crystal	system	method	remark	result
α-In$_2$Se$_3$-type monolayer of AlInTe$_3$ (Te-Al-Te-In-Te from the bottom)	polar initial geometry, 4-coordinated metal lower and 6-coordinated metal upper, then relaxed	r2SCAN	not checked against measurements; another form is lower than the polar one	E$_v$ vs. top-surface vacuum level -5.672 eV; E$_C$ − E$_{vac}$,top -4.741 eV
2D heterojunction of monolayer PtS$_2$ and polar α-In$_2$Se$_3$-structured monolayer Al$_2$Te$_3$	2×2 top layer, 30° interlayer rotation, √3×√3 polar bottom layer strained to fit, its intrinsic dipole pointing to PtS$_2$ above its fourfold side	optB86b-vdW	not checked against measurements; rough, as the gap is nearly or fully closed	E$_v$ vs. top-surface vacuum level -4.758 eV; E$_C$ − E$_{vac}$,top -4.748 eV
antiparallel bilayer of MoGe2N4 in AbBcBbA BaAcAaB stacking	site order: bottom to top, uppercase = anion	rev-vdW-DF2	not checked against measurements	E$_v$ vs. top-surface vacuum level -5.654 eV; E$_C$ − E$_{vac}$,top -4.748 eV
bilayer of BiTeBr (Te-Bi-Br from the bottom) in AbC BcA stacking	site order: bottom to top, uppercase = anion	rev-vdW-DF2	not checked against measurements	E$_v$ vs. top-surface vacuum level -6.680 eV; E$_C$ − E$_{vac}$,top -5.698 eV
single CuInP$_2$S$_6$-type layer of AgScP$_2$S$_6$	P↑, relaxed from a polar initial configuration	r²SCAN+rVV10	not checked against measurements; it has no polar well	valence band maximum relative to the vacuum above (at M) -6.386 eV; conduction band minimum at K relative to the top vacuum level -4.136 eV
antiparallel ZnBr$_2$/SnSe$_2$ heterobilayer (CdI$_2$-type ZnBr$_2$ on top) in AbC AcB stacking	stacking notation starts at the bottom, capitals mark anions, common in-plane lattice imposed on the layers	optB86b-vdW	not checked against measurements	E$_v$ vs. top-surface vacuum level -5.884 eV; E$_C$ − E$_{vac}$,top -5.195 eV
a bilayer of PtSSe (Se-Pt-S from the bottom) on PtSSe (S-Pt-Se from the bottom) in AbC BcA stacking	sites lettered from the bottom, anions in capitals	LDA	not checked against measurements	E$_v$ vs. top-surface vacuum level -6.192 eV; E$_C$ − E$_{vac}$,top -5.284 eV
a bilayer of GaSe-type Ga2SeTe (Te-Ga-Ga-Se from the bottom) on SnSe2 in AbC AccA stacking	sites lettered from the bottom, anions in capitals, strained to a common lattice	r²SCAN+rVV10	not checked against measurements; rough, as the gap is nearly or fully closed	Γ-point valence band edge referenced to the upper vacuum level -5.506 eV; contribution of layer 1 from the bottom to the valence band maximum 0.00 %; contribution of layer 2 from the bottom to the valence band maximum 100 %; conduction band minimum at M relative to the top vacuum level -5.446 eV; CBM weight on layer 1 from the bottom 95 %; CBM weight on layer 2 from the bottom 5 %